DFT results

According to SOGGA, In2Cd3MgCa6 in I4mm has a mean density of states in a window of roughly ±0.4 eV centred on E_F of 0.588 states/eV per atom.